First-principles data

[PBE0-D3(BJ)//ωB97X-D3(BJ)] reaction MoClBr(g) → MoBr(g) + Cl(g) (remark: not checked against measurements): energy required to break the bond at T = 0 K = 3.86 eV
[PBEsol ΔSCF on r²SCAN+rVV10 geometries] OH-terminated amorphous HfO2 (6.7 OH nm⁻²), C atom (bonded to O and 2 C, and to O of the surface) of intact adsorbed hexafluoroacetylacetone (enol), coverage 0.84 per nm² (remark: not checked against measurements; one small patch, and a learned potential made the glass; at best metastable, as a reacted form is lower; a bond of the surface opens): ΔEB(C 1s) vs. C bonded to O and 2 C in Hhfac(g) (heavy-neighbor distances 1.31, 1.36 and 1.52 Å) = -0.85 eV
[PBE0-D3(BJ)//ωB97X-D3(BJ)] gas-phase dissociative electron attachment e⁻ + tBuCOOH → CH3C(CH2)(CH3)C(O)OH⁻ (rearranged) + H, parent molecule: pivalic acid (remark: not checked against measurements): thermochemical threshold at 0 K = 1.28 eV
[r²SCAN] underdense amorphous InGaZnO4 of density 5.24 g/cm³, Ga atom (bonded to 4 O; 3.28 Å from the defect) at interstitial H (charge -1; as H on metal; nearest metals In at 1.8 Å, Zn at 2.7 Å, Zn at 2.7 Å, Ga at 2.9 Å and Ga at 3.3 Å) (remark: such values missed their lab check; a learned potential made the glass; usually not the lowest form at this charge): ⁷¹Ga quadrupolar coupling constant C_Q = 22.6 MHz, EFG asymmetry parameter η = 0.78